{"compound": "Mg2CrTi3S8", "space_group": "R-3m", "method": "DFT-HSE06", "calculated lowest direct bandgap [eV]": 1.56}
{"compound": "Ti4AuGaN2", "space_group": "P-6m2", "method": "DFT-r2SCAN", "heat of formation [eV per atom]": -1.27}
{"compound": "Ca3Au2Al7", "space_group": "R-3m", "method": "DFT-r2SCAN", "width of the hyperbolic region [eV]": 0.00, "average imaginary part of the interband relative permittivity (800–2500 nm)": 40}
{"compound": "gallium sesquisulfide", "space_group": "I41md", "method": "r2SCAN+rVV10", "electric field gradient V_zz at Ga [×10²¹ V/m²]": -5.86, "EFG asymmetry (Ga)": 0.57, "modulus of the gallium nuclear quadrupole coupling e²Qq/h [MHz]": 24.2, "highest pure quadrupole resonance frequency of gallium [MHz]": 12.8}
{"compound": "K2HgO2", "space_group": "I4/mmm", "method": "DFT-r2SCAN", "modulus of the oxygen nuclear quadrupole coupling e²Qq/h [MHz]": 8.83, "highest pure quadrupole resonance frequency of oxygen [MHz]": 2.65}
{"compound": "LaNiRhAsP", "space_group": "P4/nmm", "method": "DFT-r2SCAN", "Drude plasma energy ħΩ_p [eV]": 2.75, "Fermi velocity v_F (rms) [×10⁵ m/s]": 4.03, "bulk resistivity × electron mean free path [×10⁻¹⁶ Ω m²]": 29.9, "min. plasma freq. [eV]": 2.33, "largest principal value of ω_p [eV]": 2.94, "ρλ along the most favorable axis [×10⁻¹⁶ Ω m²]": 24.2}
{"compound": "Rb2WOCl5", "space_group": "I4mm", "method": "r2SCAN+U+rVV10 shifted to the HSE06 gap", "optical absorption edge at 1 μm⁻¹ (direct transitions only) [eV]": 3.12, "calculated absorption onset energy minus bandgap [eV]": 0.40, "optical absorption edge at 10 μm⁻¹ (direct transitions only) [eV]": 3.18, "589 nm absorption coefficient due to k-conserving transitions [per μm]": 0.00, "ideal PCE at 0.5 μm absorber thickness (direct transitions only) [%]": 2.5}
{"compound": "Ti2TaC3", "space_group": "Pnma", "method": "DFT-r2SCAN", "electronic density of states N(E_F) with SO coupling [per eV per atom]": 0.25, "cohesive energy including spin-orbit coupling [eV per atom]": 7.56}